Within HISS, a near-interface oxygen interstitial in a-Al2O3/bixbyite-In2O3(001) (0.0 Å into the amorphous Al2O3 from interface 2, bonded to 2 Al + 1 O at charge +2, bonded to 4 In at charge -2) (remark: one site in one model; a metastable level in HSE06; not converged with the cell's size; the same calculation in HSE06 missed its lab check) is found to have a charge-transition level (+2/+1) above the valence band edge of bixbyite In2O3 of 2.13 eV.